| crystal | symmetry | method | proportion of sulfur p states at the valence band edge [%] | fraction of silver d states at the valence band edge [%] |
|---|---|---|---|---|
| KAgS | P4/nmm | r²SCAN+rVV10 | 74 | 23 |